We ran r2SCAN-D4/SMD//B3LYP-D4 on H3PO4-promoted Si–N hydrolysis of the silicon nitride model cluster Si(OH)2F-NHSiH3 in water (3 added explicit waters, c(etchant) = 1 mol/L, along the associative path) (remark: this method missed its lab check) and found that its free energy of the Si–N bond-breaking transition state TS4 relative to the isolated reactants at 25 °C is 11.6 kJ mol⁻¹ and its Gibbs free energy of the product complex relative to the separated reactants at 25 °C is -31.4 kJ mol⁻¹. When the breaking of the Si-N bond of the SiN_x model cluster Si(NH2)3-NHSiF3 by the HF/H3O⁺ pair in water (3 extra explicit H2O, [preassociated etchant] = 1 M, associative mechanism) is calculated with r2SCAN-D4/SMD//B3LYP-D4 (remark: this method missed its lab check), the Gibbs energy change from the isolated reactants to the fourth transition state (silicon–fluorine bond formation) at 25 °C is -58.6 kJ mol⁻¹, the ΔG(INT4) vs. separated reactants (adduct, 25 °C) is -164.6 kJ mol⁻¹, the free energy of TS5 (2 H transfers) relative to isolated reactants at 25 °C is -89.1 kJ mol⁻¹, the ΔG of the fifth intermediate (adduct) vs. separated reactants at 25 °C is -96.2 kJ mol⁻¹, the free-energy change at 25 °C on going from the separated reactants to the sixth transition state (cleavage of the Si-N bond) is -90.8 kJ mol⁻¹ and the Gibbs free energy of the product complex relative to the separated reactants at 25 °C is -187.9 kJ mol⁻¹. We ran r2SCAN-D4/SMD//B3LYP-D4 on the aqueous cleavage of the Si-O bond of Si(OH)3-OAl(OH)2(H2O) (a cluster model of a silicate of Al) by water (helped by H3PO4) (3 further explicit waters, etchant at 1 mol/L, associative path) (remark: this method missed its lab check; includes the metal's uptake of water; the metal may hold too few waters; forms with a further bridge, which can be much lower, were left out) and found that its free energy of the Si–O bond-breaking transition state TS4 relative to the isolated reactants at 25 °C is 43.7 kJ mol⁻¹ and its Gibbs free energy of the product complex relative to the separated reactants at 25 °C is 4.3 kJ mol⁻¹. We ran ωB97M-V/C-PCM//B3LYP-D4 on H2SO4-promoted Si–N hydrolysis of the silicon nitride model cluster Si(NHSiH3)3-NH2 in water (3 extra explicit H2O, [preassociated etchant] = 1 M, associative mechanism) (remark: this method missed its lab check) and found that its free energy of the Si–N bond-breaking transition state TS4 relative to the isolated reactants at 25 °C is -9.8 kJ mol⁻¹ and its Gibbs free energy of the product complex relative to the separated reactants at 25 °C is -84.0 kJ mol⁻¹. We ran ωB97M-V/SMD//B3LYP-D4 on the aqueous cleavage of the Si-N bond of Si(NH2)3-NHSi(OH)3 (a cluster model of silicon nitride) by acid hydrolysis with H3O⁺ (3 further explicit waters, etchant at 1 mol/L, associative path) (remark: this method missed its lab check) and found that its relative Gibbs energy of TS4 (3 H transfers, 25 °C, separated reactants taken as zero) is -10.7 kJ mol⁻¹, its ΔG(INT4) vs. separated reactants (adduct, 25 °C) is -50.0 kJ mol⁻¹, its Gibbs energy of the hydrogen-transfer transition state TS5 referenced to infinitely separated reactants at 25 °C is -39.5 kJ mol⁻¹, its ΔG of the fifth intermediate (adduct) vs. separated reactants at 25 °C is -45.9 kJ mol⁻¹, its free-energy change at 25 °C on going from the separated reactants to the sixth transition state (cleavage of the Si-N bond) is -30.3 kJ mol⁻¹ and its Gibbs free energy of the product complex relative to the separated reactants at 25 °C is -133.6 kJ mol⁻¹. We ran LC-ωPBE-D3(BJ)/SMD//B3LYP-D4 on the aqueous cleavage of the Si-N bond of Si(NH2)F2-N(SiH3)2 (a cluster model of silicon nitride) by H3PO4 (3 further explicit waters, etchant at 1 mol/L, associative path) (remark: this method missed its lab check) and found that its ΔG(TS4) vs. separated reactants (H transfer, 25 °C) is -26.7 kJ mol⁻¹, its ΔG(INT4) vs. separated reactants (adduct, 25 °C) is -35.9 kJ mol⁻¹, its Gibbs energy of the hydrogen-transfer transition state TS5 referenced to infinitely separated reactants at 25 °C is -29.4 kJ mol⁻¹, its ΔG of the fifth intermediate (adduct) vs. separated reactants at 25 °C is -42.2 kJ mol⁻¹, its free-energy change at 25 °C on going from the separated reactants to the sixth transition state (cleavage of the Si-N bond) is -18.3 kJ mol⁻¹ and its Gibbs free energy of the product complex relative to the separated reactants at 25 °C is -50.8 kJ mol⁻¹. We ran r2SCAN-D4/SMD//B3LYP-D4 on the H3PO4-assisted Si-N hydrolysis step in aqueous etching of SiCN (modeled by the Si(NH2)3-NHSi(CH3)3 cluster) (3 added explicit waters, c(etchant) = 1 mol/L, along the associative path) (remark: this method missed its lab check) and found that its Gibbs energy change from the isolated reactants to the fourth transition state (silicon–oxygen bond formation) at 25 °C is -33.5 kJ mol⁻¹, its ΔG(INT4) vs. separated reactants (adduct, 25 °C) is -67.4 kJ mol⁻¹, its ΔG of the fifth intermediate (adduct) vs. separated reactants at 25 °C is -83.4 kJ mol⁻¹, its Gibbs energy of the sixth transition state relative to the separated reactants (H transfer, 25 °C) is -82.5 kJ/mol, its INT6 adduct free energy at 25 °C referenced to infinitely separated reactants is -104.2 kJ mol⁻¹ and its Gibbs energy of the seventh transition state relative to the separated reactants (Si-N breaks, 25 °C) is -56.0 kJ/mol. When the aqueous cleavage of the Si-O bond of SiF3-OSi(NH2)3 (a cluster model of silicon oxynitride) by HF (3 further explicit waters, etchant at 1 mol/L, associative path) is calculated with ωB97M-V/C-PCM//B3LYP-D4 (remark: this method missed its lab check), the ΔG(TS4) vs. separated reactants (H transfer, 25 °C) is -0.1 kJ mol⁻¹, the ΔG(INT4) vs. separated reactants (adduct, 25 °C) is -12.0 kJ mol⁻¹, the Gibbs free energy at 25 °C of the fifth transition structure (breaking Si–O bond) referenced to the infinitely separated reactants is -11.9 kJ mol⁻¹ and the Gibbs free energy of the product complex relative to the separated reactants at 25 °C is -31.3 kJ mol⁻¹. We ran ωB97M-V/SMD//B3LYP-D4 on the bond-breaking attack of water aided by ethylenediamine on the Si–Si bond of the Si model cluster SiH2(SiH3)-SiH3 in aqueous solution (3 added explicit waters, c(etchant) = 1 mol/L, along the associative path) (remark: this method missed its lab check) and found that its ΔG(TS4) vs. separated reactants (H transfer, 25 °C) is 69.2 kJ mol⁻¹ and its Gibbs free energy of the product complex relative to the separated reactants at 25 °C is -43.7 kJ mol⁻¹. When the acid hydrolysis of the Si–C bond in Si(CH2SiH3)2(OH)-CH2SiH3 (a cluster model of SiC or SiCO) by H3O⁺ in aqueous solution (extra explicit H2O: 3, etchant: 1 mol/L, mechanism: dissociative) is calculated with r2SCAN-D4/SMD//B3LYP-D4 (remark: this method missed its lab check; no saddle was found, so a constrained structure stands in for it; in ωB97M-V/SMD it lies below a neighboring minimum, so is no barrier from that side; probably too high, as the hydronium must stay beside the bond), the Gibbs energy of the fourth transition state relative to the separated reactants (Si-O forms and H transfer, 25 °C) is 102.6 kJ/mol. We ran ωB97M-V/SMD//B3LYP-D4 on the aqueous cleavage of the Ge-Sn bond of GeF3-SnH3 (a cluster model of GeSn) by OH⁻ (3 further explicit waters, etchant at 1 mol/L, associative path) (remark: this method missed its lab check) and found that its ΔG(TS4) vs. separated reactants (H transfer, 25 °C) is 48.3 kJ mol⁻¹ and its Gibbs free energy of the product complex relative to the separated reactants at 25 °C is -53.1 kJ mol⁻¹. We ran r2SCAN-D4/SMD//B3LYP-D4 on the aqueous cleavage of the Si-N bond of Si(NHSiH3)(NH2)2-NH2 (a cluster model of silicon nitride) by HF with H3O⁺ (3 further explicit waters, etchant at 1 mol/L, its parts already together, associative path) (remark: this method missed its lab check) and found that its Gibbs energy change from the isolated reactants to the fourth transition state (silicon–fluorine bond formation) at 25 °C is -74.8 kJ mol⁻¹, its ΔG(INT4) vs. separated reactants (adduct, 25 °C) is -158.3 kJ mol⁻¹, its Gibbs free energy at 25 °C of the fifth transition structure (breaking Si–N bond) referenced to the infinitely separated reactants is -124.9 kJ mol⁻¹ and its Gibbs free energy of the product complex relative to the separated reactants at 25 °C is -156.9 kJ mol⁻¹. We ran r2SCAN-D4/SMD//B3LYP-D4 on the aqueous cleavage of the Si-O bond of Si(OH)F2-OSiH3 (a cluster model of SiO2) by water (3 further explicit waters, in pure water, associative path) (remark: this method missed its lab check) and found that its free energy of the Si–O bond-breaking transition state TS4 relative to the isolated reactants at 25 °C is 37.7 kJ mol⁻¹ and its Gibbs free energy of the product complex relative to the separated reactants at 25 °C is 10.0 kJ mol⁻¹. We ran r2SCAN-D4/SMD//B3LYP-D4 on the aqueous cleavage of the Si-N bond of Si(NH2)2(OH)-NHSiH3 (a cluster model of silicon nitride) by H2O2 (keeping its O-O bond) (3 added explicit waters, c(etchant) = 1 mol/L, along the associative path) (remark: this method missed its lab check) and found that its free energy of the Si–N bond-breaking transition state TS4 relative to the isolated reactants at 25 °C is 24.1 kJ mol⁻¹ and its Gibbs free energy of the product complex relative to the separated reactants at 25 °C is -47.2 kJ mol⁻¹. When the attack of HF2⁻, accompanied by NH4⁺, that cleaves the Si–Ge bond of SiH2(GeH3)-GeH3 (a molecular model of SiGe) in water (3 extra explicit H2O, [preassociated etchant] = 1 M, associative mechanism) is calculated with LC-ωPBE-D3(BJ)/SMD//B3LYP-D4 (remark: this method missed its lab check; in ωB97M-V/SMD it lies below a neighboring minimum, so is no barrier from that side), the ΔG(TS4) vs. separated reactants (H transfer, 25 °C) is 92.4 kJ mol⁻¹. When aqueous-phase H3PO4-mediated hydrolysis of the Si–N linkage in hydrogen-rich nitride or polysilazane modeled as the SiH2(NH2)-NHSiH3 cluster (3 added explicit waters, c(etchant) = 1 mol/L, along the associative path) is calculated with ωB97M-V/C-PCM//B3LYP-D4 (remark: this method missed its lab check; in ωB97M-V/SMD it lies below a neighboring minimum, so is no barrier from that side), the ΔG(TS4) vs. separated reactants (H transfer, 25 °C) is -28.7 kJ mol⁻¹.